Calculated properties

Compound & Space group & Case & Theory & Remark & Result \\
\hline
amorphous In-Ga-Zn-O (In:Ga:Zn = 4:2:3) & - & In atom (bonded to 5 O; to 6 O without the defect; 2.56 Å from the defect) at an O vacancy holding two H (charge 0; as two H on metals; the missing O was bonded to 4 In; nearest metals In at 2.1 Å, In at 2.2 Å, In at 2.6 Å, In at 2.6 Å and In at 3.3 Å) & DFT (r2SCAN) & not checked against measurements; a learned potential made the glass; with the core hole its sign may differ & initial-state In 1s binding-energy shift (relative to its element's mean in the defect-free film) -0.23 eV; initial-state In 1s binding-energy shift (relative to the same atom without the defect) 0.24 eV \\
amorphous Ta2O5 with 4.7 OH per nm² & - & reaction O-H* + Mo(NtBu)2(NMe2)2 → O-Mo(NtBu)(NHtBu)(NMe2)2* (Mo(NtBu)2(NMe2)2 = bis(tert-butylimido)bis(dimethylamido)molybdenum), 1.27 nm² cell & r2SCAN+rVV10 & not checked against measurements; one patch of a glass that a learned potential made; the slab has a lower form & reaction energy (from the separated reactants to the adsorbed products) -1.98 eV \\
the bcc W(110) / 3 atomic planes of N-terminated rock-salt TiN(111) / bcc W(110) junction & - & listed from the bottom up, matched at 10:9:10 surface cells, strained by up to 1.3%, close-packed rows parallel & PBEsol with spin–orbit coupling + Landauer transport & the same calculation in r2SCAN missed its lab check on sharp joins of pure metals; an idealized interface & specific resistance 3.14 fΩ m²; mean electron reflection probability 70.2 %; Landauer conductance per area 0.2233 ×10¹⁵ S/m² \\
a-InGaZnO$_4$ (cooling rate 270 K/ps) & - & O atom (neighbours Zn at 1.87 Å (which has 4 O), Zn at 1.94 Å (4 O), In at 2.03 Å (5 O)), defect-free, melt-quenched sample 3 & HSE06 ΔSCF on r2SCAN geometries & not checked against measurements; a learned potential made the glass & core-level O 1s binding-energy shift (relative to its element's mean in the defect-free film) -1.15 eV \\
hydroxylated β-Ga$_2$O$_3$(010) surface (5.8 terminal OH nm⁻², 5.8 bridging OH nm⁻²) & - & reaction (O)2GaMe* + H2O → (O)2Ga(OH)* + CH4 (co-reactant's ligand exchange; following O-H* + GaMe3 → O-GaMe2* + CH4 and then O-H* + O-GaMe2* → (O)2GaMe* + CH4; the grafted Ga is bonded to two O and two OH of the surface), 1.37 nm² surface cell & r2SCAN+rVV10 & - & length of the new Ga-O bond in the product 1.83 Å; length of the new H-O bond in the product 0.96 Å \\
hydroxylated w-ZnO(0001) with a bridging OH coverage of 5.6 nm⁻² & - & C atom (in C2F3O2; bonded to 3 F and C) of the adsorbed product of the step OH* + CF3COOH → O2CCF3* + H2O, coverage 0.92 × 10¹⁴ cm⁻² & r2SCAN on r2SCAN+rVV10 geometries & the slab has an unscreened polarization field; the product may have lower forms; less sure, as electrons probably drifted into a level that the hole pulls down & Bader charge of C (with the core hole, counting its charge) 0.93 e; adsorbate's gain of Bader electrons with the core hole (which overstates the charge transfer) 0.16 \\
electron-attachment-induced fragmentation of vapor-phase TaO(OH) into Ta(OH)⁻ and neutral O & - & - & PBE0-D3(BJ)//ωB97X-D3(BJ) & not checked against measurements & thermochemical threshold energy at 0 K 7.51 eV \\
Mo$_3$Al$_8$ & C2/m, #12 & (110) surface orientation, [1$\bar{1}$0] transport direction, no grain boundaries, purely diffuse surface scattering & r2SCAN + a Boltzmann size-effect model & not checked against measurements; its bulk resistivity comes from a calculation that missed its lab check; it has a gap in HSE06, so may be no metal & thin-film resistivity at 295 K (5 nm thick) 548 μΩ cm; thin-film resistivity at 295 K (10 nm thick) 399 μΩ cm; thin-film resistivity at 295 K (20 nm thick) 311 μΩ cm \\
the aqueous cleavage of the Si-O bond of Si(OH)3-OSi(OH)3 (a cluster model of SiO2) by H2PO4⁻ & - & 3 further explicit waters, etchant at 1 mol/L, associative path & LC-ωPBE-D3(BJ)/SMD//B3LYP-D4 & this method missed its lab check; the change with temperature is unreliable & log10 of the Eyring rate per bond in s⁻¹ (80 °C, 1 mol/L of etchant) 3.1; log10 of the Eyring rate per bond in s⁻¹ (160 °C, 1 mol/L of etchant) 2.8 \\
amorphous phase of HfSiO$_4$ & - & reaction Si-O + H2 → Si-H + H-O of one molecule with one Si-O bond, one typical bond, r = 1.61 Å, θ(Si–O–Si) = 136°, nearest neighbors of attacked Si: 4 O, of leaving O: 2 Si & PBE0-D3(BJ) on r2SCAN+rVV10 geometries & a learned potential made the glass & calculated gap of the cell at Γ (before the molecule comes) 6.71 eV; calculated gap of the cell at Γ (with the molecule beside it, before it reacts) 6.71 eV \\
Cl-covered Si(001)-2×1 & - & reaction GeH4(g) + Cl* → H* + GeH3Cl(g) (exchange with a surface group; the two bonds swap partners) at a surface Si atom, 2.36 nm² cell & transition-state theory on rev-vdW-DF2//r2SCAN+rVV10 & not checked against measurements & log10 of the rate of crossing the barrier in s⁻¹ (from the gas at 1 Torr, per free site, 400 °C) -7.9; log10 of the rate of crossing the barrier in s⁻¹ (from the gas at 1 Torr, per free site, 600 °C) -5.3; log10 of the rate of crossing the barrier in s⁻¹ (from the gas at 1 Torr, per free site, 800 °C) -3.6; log10 of the rate of crossing the barrier in s⁻¹ (from the gas at 1 Torr, per free site, 1000 °C) -2.5 \\
CdS (cadmium sulfide) & P6$_3$mc, #186 & IDB* inversion domain boundary on (10$\bar{1}$0), ε$_{zz}$ = −3% (z ∥ plane normal), enthalpy at the corresponding fixed σ$_{zz}$, repeat distance 28 Å & HSE06 on r2SCAN geometries & not checked against measurements; a shift away from the gap comes only from the repetition & calculated band gap narrowing -0.022 eV; valence band edge relative to the perfect crystal's 0.000 eV; conduction band edge relative to the perfect crystal's 0.022 eV \\
clean Si0.25Ge0.75(001)-2×1 & - & band of the bend of SiH bonded to two Ge and Si (2 modes per cell) at the reacting site after the step Si2H6(g) → Si2H5* + H* (at the two atoms of one dimer (bare Si and bare Si)), cell area 2.5 nm² & rev-vdW-DF2 & not checked against measurements; the product may have lower forms & infrared intensity (per cell, field normal to the surface) 0.1 km/mol \\
short-circuited Mo(110)/Pca2_1-Hf$_{0.5}$Zr$_{0.5}$O$_2$(001)/Mo(110) heterostructure & - & 8 cation planes thick, ordered alloy, bcc Mo strained to fit the film, abrupt single-domain model, polarization counted from cubic fluorite, with 1/2 O removed and 1/2 N added for each outermost cation at its top interface, polarized away from the top interface & r2SCAN+rVV10 & not checked against measurements & shift of the top interface's electron barrier from the stoichiometric interface's -0.12 eV \\
4H-silicon carbide & P6$_3$mc, #186 & germanium at the carbon position (GeC), 4H polytype, hexagonal C site, neutral charge state, defect concentration 1 × 10²⁰ cm⁻³, orientationally averaged & HSE06 (partly with r2SCAN force constants) + T-matrix and Boltzmann transport & the same calculation in r2SCAN missed its lab check & lattice thermal conductivity at 300 K (with only the defect's mass change) 213 W/(m K); lattice thermal conductivity at 300 K (with only the defect's force-constant change) 326 W/(m K) \\
iodine transfer from adsorbed SiClI$_3$ to the Si-terminated TiSi(210) surface (b < c < a setting) to form adsorbed SiClI$_2$ & - & - & harmonic transition-state theory on r2SCAN+rVV10//rev-vdW-DF2 & the same calculation in rev-vdW-DF2 missed its lab check on barriers; it probably has a faster way to split & log10 of the backward rate constant in s⁻¹ (300 °C, per site at unit coverages) 3.4; log10 of the reaction probability per collision from the gas (300 °C) 0.0 \\
amorphous In-Ga-Zn-O (In:Ga:Zn = 4:1:1) & - & O atom (neighbours In at 2.13 Å (which has 5 O), In at 2.22 Å (5 O), In at 2.29 Å (5 O), In at 2.32 Å (5 O); 2.49 Å from the defect) at an O vacancy (charge +1; the missing O was bonded to 2 In and 1 Ga; nearest metals In at 1.9 Å, In at 2.0 Å, Ga at 2.8 Å, In at 3.2 Å and In at 4.0 Å) & HSE06 on r2SCAN geometries & not checked against measurements; a learned potential made the glass; it may ionize in a larger cell; this form is never the stable one in HSE06 & isotropic ¹⁷O hyperfine coupling -69.7 MHz; principal ¹⁷O hyperfine value (smallest in size) -62.8 MHz; principal ¹⁷O hyperfine value (middle in size) -63.0 MHz; principal ¹⁷O hyperfine value (largest in size) -83.3 MHz \\
the reaction cyclo[CH2CH2CH2CHCH]* → cyclo[CH2CH2CHCHCH]* + H* on Mo(321) & - & - & optB88-vdW//rev-vdW-DF2 & not checked against measurements & reaction energy (each species adsorbed separately) -0.55 eV \\
MeOH adsorbed on θ-TaN(0001), with a full layer of NH in the places of the next N & - & associative (non-dissociative) adsorption at 1.12 nm⁻² & r2SCAN+rVV10 & an idealized termination & net Bader charge on the adsorbate -0.03 e; work function change on adsorption 0.40 eV \\
gaseous In(O2CH)2 & - & name: bis(formato)indium & ωB97M-V//ωB97X-D3(BJ) & - & change in the cation's energy on relaxing from the neutral's geometry -1.24 eV; change in the anion's energy on relaxing from the neutral's geometry -0.76 eV \\
polar Pca2₁ phase of ZrO$_2$ with 6.25 cat.% La and 6.25 cat.% Nb & - & Zr$_{28}$La$_2$Nb$_2$O$_{64}$ SQS (one configuration), (001) film, in-plane strain 0% biaxial, single domain, long axis labelled 1, polarization axis labelled 3 with its sense taken from the fluorite parent & DFT-PBEsol & not checked against measurements & piezoelectric constant e33 -1.81 C/m²; piezoelectric constant e31 -1.90 C/m²; piezoelectric constant e32 -1.80 C/m²; piezoelectric constant e15 -0.29 C/m²; piezoelectric constant e24 0.86 C/m² \\
α-alumina & - & iridium at the aluminum position (IrAl), charge 0, atom: Al with 6 O at 1.84 to 2.02 Å, 2.6 Å from the defect & r2SCAN ΔSCF & such values missed their lab check, which had only other elements & core-level Al 2p binding-energy shift (relative to the perfect crystal) 0.26 eV; initial-state part of the Al 2p shift (relative to the perfect crystal) 0.31 eV; final-state (screening) part of the Al 2p shift (relative to the perfect crystal) -0.05 eV \\
amorphous In-Ga-Zn-O (In:Ga:Zn = 5:1:6) & - & O atom (bonded to 1 Ga and 2 Zn; to 1 In, 1 Ga and 2 Zn without the defect; 3.75 Å from the defect) at an O vacancy holding one H (charge -1; as H on metal; the missing O was bonded to 2 In and 2 Zn; nearest metals Zn at 2.0 Å, Zn at 2.1 Å, In at 2.1 Å, In at 2.3 Å and In at 3.7 Å) & DFT (r2SCAN) & such values missed their lab check; a learned potential made the glass; metals trap two of the electrons, and in HSE06 such forms are almost never as stable as charge +1; includes a lasting rearrangement of the glass & quadrupole coupling C_Q of ¹⁷O 4.28 MHz; field-gradient asymmetry η 0.33 \\
amorphous phase of HfO$_2$ & - & one Ne atom, diffusion bottleneck of a single cell, in an Hf4O4 ring, centered 1.47 Å from the closest atom of the guest-free glass, closest contact d(Ne–O) = 2.12 Å & PBE0-D3(BJ) on r2SCAN+rVV10 geometries & not checked against measurements; a learned potential made the glass; bonds of the glass change & barrier to permeation (highest point of the easiest path through the glass, relative to the free gas) 3.13 eV; barrier to diffusion (highest point of the easiest path through the glass, relative to the lowest site) 2.93 eV \\